Simulation summary

ZnIn8Sn2 in #12
functional: r2SCAN
Sn 5s electron count per atom (filled states): 1.5
occupied Sn 5s band center relative to the Fermi level: -6.58 eV
Sn 5p electron count per atom (filled states): 2.4
occupied Sn 5p band center relative to the Fermi level: -3.06 eV

ZrCo6Si4 in #187
functional: r2SCAN
Zr 4d electron count per atom (filled states): 3.1
occupied Zr 4d band center relative to the Fermi level: -2.89 eV
Co 3d electron count per atom (filled states): 8.0
occupied Co 3d band center relative to the Fermi level: -2.09 eV
Si 3p electron count per atom (filled states): 3.0
occupied Si 3p band center relative to the Fermi level: -4.45 eV

C12H15N3O in #2
functional: r2SCAN+rVV10
C 2p electron count per atom (filled states): 2.8
centroid of the occupied C 2p PDOS (E_VBM = 0): -5.25 eV
H 1s electron count per atom (filled states): 0.7
centroid of the occupied H 1s PDOS (E_VBM = 0): -5.94 eV
O 2p electron count per atom (filled states): 4.7
centroid of the occupied O 2p PDOS (E_VBM = 0): -3.08 eV

CeFe4Al8 in #139
functional: r2SCAN
Ce 5d electron count per atom (filled states): 2.9
occupied Ce 5d band center relative to the Fermi level: -2.64 eV
Ce 4f electron count per atom (filled states): 1.0
occupied Ce 4f band center relative to the Fermi level: -0.60 eV
Fe 3d electron count per atom (filled states): 6.9
occupied Fe 3d band center relative to the Fermi level: -2.19 eV

TlBaTaS4 in #62
functional: r2SCAN+rVV10
S 3p electron count per atom (filled states): 4.7
centroid of the occupied S 3p PDOS (E_VBM = 0): -1.81 eV

Hf2TiNiPd3As4 in #6
functional: r2SCAN
Pd 4d electron count per atom (filled states): 9.2
occupied Pd 4d band center relative to the Fermi level: -3.84 eV
As 4s electron count per atom (filled states): 1.6
occupied As 4s band center relative to the Fermi level: -12.13 eV
As 4p electron count per atom (filled states): 3.8
occupied As 4p band center relative to the Fermi level: -4.26 eV

ordered V3Ge0.75Si0.25 in #47
functional: r2SCAN
V 3d electron count per atom (filled states): 4.0
occupied V 3d band center relative to the Fermi level: -1.50 eV
Ge 4s electron count per atom (filled states): 1.3
occupied Ge 4s band center relative to the Fermi level: -9.61 eV
Ge 4p electron count per atom (filled states): 3.3
occupied Ge 4p band center relative to the Fermi level: -3.61 eV

ordered SrPd2In0.5Ga1.5 in #115
functional: r2SCAN
Ga 4s electron count per atom (filled states): 1.3
occupied Ga 4s band center relative to the Fermi level: -6.42 eV
Ga 4p electron count per atom (filled states): 2.3
occupied Ga 4p band center relative to the Fermi level: -2.63 eV

HgC12N6H8Br2 in #2
functional: r2SCAN+rVV10
Hg 5d electron count per atom (filled states): 9.9
centroid of the occupied Hg 5d PDOS (E_VBM = 0): -5.51 eV
C 2p electron count per atom (filled states): 2.7
centroid of the occupied C 2p PDOS (E_VBM = 0): -5.44 eV
N 2p electron count per atom (filled states): 3.3
centroid of the occupied N 2p PDOS (E_VBM = 0): -4.66 eV

EuZn2Sb2 in P-3m1
functional: r2SCAN+rVV10
Eu 5d electron count per atom (filled states): 1.7
Eu 4f electron count per atom (filled states): 6.9
occupied Eu 4f band center relative to the Fermi level: -0.38 eV
Zn 3d electron count per atom (filled states): 10
occupied Zn 3d band center relative to the Fermi level: -7.99 eV
Sb 5s electron count per atom (filled states): 1.6

Lu3Ru2Ge3 in #63
functional: r2SCAN
Lu 5d electron count per atom (filled states): 2.1
occupied Lu 5d band center relative to the Fermi level: -2.60 eV
Lu 4f electron count per atom (filled states): 14
occupied Lu 4f band center relative to the Fermi level: -4.80 eV
Ru 4d electron count per atom (filled states): 7.5
occupied Ru 4d band center relative to the Fermi level: -2.28 eV

C18H17BrO2S in #2
functional: r2SCAN+rVV10
C 2p electron count per atom (filled states): 2.8
centroid of the occupied C 2p PDOS (E_VBM = 0): -4.69 eV
H 1s electron count per atom (filled states): 0.7
centroid of the occupied H 1s PDOS (E_VBM = 0): -5.13 eV
O 2p electron count per atom (filled states): 4.5
centroid of the occupied O 2p PDOS (E_VBM = 0): -4.05 eV